* Ca6TaO8 in I4/mmm, N substituting for O (6-fold site), 1 in 16: r²SCAN lattice parameter a 6.735 Å, lattice constant c 9.528 Å, average distance from the dopant site to its 6 nearest neighbors 2.350 Å, relative change in volume per atom 1.370 %
* Al1 Ga3 P2 Sb2 in No. 25, neutral gallium-on-aluminum antisite (Ga_Al), supercell of 32 atoms: r²SCAN average outward displacement of the defect's nearest neighbors -0.002 Å, maximum host-atom displacement 0.011 Å
* potassium tin tribromide (KSnBr3) in No. 63, (100) facet, thickness t = 6.4 Å: HSE (remark: doubtful: it includes the strain energy of another functional's geometry) surface energy per unit area 0.17 J/m^2
* RbCuTe3 in C2/c, (001) surface, 11.5 Å film: HSE (remark: doubtful) calculated smallest direct gap 0.410 eV
* BaNb7O9 in P4/mmm, Bi substituting for Nb (site 3 of 3), 1 in 14: LDA N(E) within ~0.4 eV of EF 0.305 states/eV per atom
* As1 Au1 Ca2 O6 in No. 12: HSE ρ_calc 6.101 g/cm3, average nearest-neighbor distance 1.935 Å, lattice parameter a 10.36 Å, length of lattice vector b 5.182 Å, lattice constant c 4.929 Å, β angle of the conventional unit cell 112.8 degrees
* magnesium metavanadate (MgV2O6) in No. 12, tin at the vanadium position (Sn_V), site fraction 1/12: GGA-PBEsol (remark: doubtful: a label or description may not fit the structure that was computed) lattice parameter a 9.919 Å, length of lattice vector b 3.475 Å, lattice constant c 7.030 Å, average distance from the dopant site to its 5 nearest neighbors 2.008 Å, relative change in volume per atom 1.191 %
* (100)-oriented Fe1 Si1 Y1 surface in No. 129, thickness t = 10.0 Å: AM05 E_vac − EF 3.10 eV
* P2 Pd8 Sb1 in No. 12, silver at the palladium position (Ag_Pd) (site 3 of 3), dopant: Ag, 12.5%: r²SCAN lattice parameter a 7.479 Å, length of lattice vector b 10.91 Å, lattice constant c 4.399 Å, average distance from the dopant site to its 2 nearest neighbors 2.664 Å, relative change in volume per atom 2.341 %
* ordered SrTe2.5Se0.5 in No. 35: GGA-PBEsol E_f -0.81 eV/atom
* Al2 Hf2 Ni3 Pd1 in No. 156: GGA-PBEsol bulk modulus B 168 GPa
* Ba1 Pd1 Sr3 in No. 221, silver at the palladium position (Ag_Pd), dopant: Ag, 25%: r²SCAN+SOC N(E) within ~0.4 eV of EF 0.846 states/eV per atom